DFT results

## β-Nb2N
r2SCAN results
phonon-limited resistivity at 300 K along the most conductive direction (r2SCAN, with any spin-orbit correction): 27.25 μΩ·cm

## palmierite-type V2Ba3O8, temperature: 300, mass of: V, mass: 74.9
Boltzmann equation in r2SCAN, with V's mass set to 74.9 results
off-diagonal share of the phonon thermal conductivity at 300 K from r2SCAN Boltzmann transport with one atomic species assigned a different mass: 34.00 %
r2SCAN BTE 4ph share of heat-carrying phonon scattering at T = 300 K with mass substitution on one element: 38.0 %
Λ_50 at 300 K (phonon BTE, r2SCAN, mass of one element changed): 2.3 nm
κ_L along a at 300 K (BTE, r2SCAN, one element's mass modified): 0.98 W/mK
b-axis lattice thermal conductivity at 300 K (BTE, r2SCAN) with the atomic mass of one element changed: 0.98 W/mK
κ_ph ∥ c (300 K, phonon BTE, DFT-r2SCAN, modified mass for one element): 1.07 W/mK